{"compound": "silicon-I", "system": "molybdenum at a substitutional site, charge -1, spin 1/2, about D2d symmetry, nucleus: Mo with 4 Si at 2.41 Å, part of the defect and with the most spin", "method": "HSE06 hybrid DFT", "remark": "transition-metal guests' couplings missed their lab check; the orbital term is left out, and may be large", "⁹⁵Mo principal hyperfine coupling constant of smallest magnitude [MHz]": 3.44, "middle-magnitude principal component of the molybdenum-95 hyperfine interaction [MHz]": 52.9, "largest-magnitude principal component of the molybdenum-95 hyperfine interaction [MHz]": 52.9, "core contribution to the Fermi contact term of ⁹⁵Mo [MHz]": 15.3}